Within DFT (r2SCAN), Na$_3$H$_2$At [#139] is found to have a V/N of 21 Å³/atom. Within r2SCAN+rVV10, Fr$_3$TcO$_3$ [#11] is found to have a largest magnetic moment from the spin density integrated over an atomic sphere of 0.88 μ_B.